Computed values

formula & symmetry & system & method & theoretical VBM–CBM gap [eV] \\
\hline
LaYGaGe & Amm2 & - & HSE06 & 0.00 \\
SiBr₂Cl & C2/m & pressure: 2 GPa & DD-r2SCANH & 6.81 \\
YSbO₂F₂ & P4̄m2 & - & DD-r2SCANH & 2.51 \\
NiPtRuW & Pmmm & - & optB86b-vdW & 0.00 \\